Calculated properties

At the r2SCAN meta-GGA level, Ni_Al at the (211) twin boundary in θ-CuAl2 (substituted for Al where the boundary is most open, one solute atom per 0.74 nm² of grain boundary) (remark: not checked against measurements) shows a bulk-to-segregation-site energy difference for the solute, substitutional in bulk CuAl2 as reference (negative = exothermic segregation) of -0.30 eV.

At the r2SCAN meta-GGA level, Ru substituting for Cu at the coincidence interface of Al-terminated θ-CuAl2(001) with O-terminated α-quartz SiO2(0001) (on the most strongly compressed Cu site, 1.08 nm²/solute, 3:5 matched surface cells, rotated 15°, SiO2 strained by 3.5%/-0.4%) (remark: not checked against measurements; an idealized interface, with no sites tried inside the SiO2; the partner has distorted) shows a bulk-to-segregation-site energy difference for the solute, substitutional in bulk CuAl2 as reference (negative = exothermic segregation) of 0.22 eV.